First-principles data

AlSrN in P4/nmm; RPA@r2SCAN; heat of formation -0.8 eV atom⁻¹
Ga4NbZr in F-43m; r²SCAN; heat of formation -0.4 eV atom⁻¹